Simulation summary

We ran LDA on a (11-20) slab of trigonal Pb2STe (space group P3m1) (8.6 Å slab) (remark: doubtful: it includes the strain energy of another functional's geometry) and found that its E_surf is 0.39 J/m2.
We ran r2SCAN on monoclinic HfTiMo2C4 (space group C2/m) (remark: doubtful: it includes the strain energy of another functional's geometry) and found that its ΔE_f is -0.57 eV/atom.
We ran LDA on a neutral lithium vacancy (VLi) (10-fold site) in tetragonal Li5ScN2Te (space group P4/mmm) (36-atom simulation cell) and found that its average displacement of first-nearest-neighbor atoms away from the defect site is 0.105 Å and its max. displacement of host atoms is 0.105 Å.
When a (111) slab of vacancy-ordered double perovskite Cs2SnI6 (6.7 Å slab) is calculated with PBE+D3, the E_vac − E_CBM is 5.17 eV.
When a (110) slab of Heusler Co2NiGe (space group Fm-3m) (5.9 Å slab) is calculated with PBEsol, the total magnetic moment per atom is 0.63 μB per atom.
When a slab cut parallel to the (100) plane of NiCu (slab thickness ca. 8 Å, Miller indices {111} in the underlying cubic lattice, Ag substitution at the outermost Cu positions) is calculated with PBEsol, the work function Φ is 4.83 eV.
We ran PBE on rhombohedral InGa3O6 (space group R3) and found that its mean atomic volume is 10.8 Å3/atom.
When monoclinic LiPO2H2 (space group C2/m) is calculated with PBE+D3(BJ), the average layer-to-layer distance is 5.839 Å.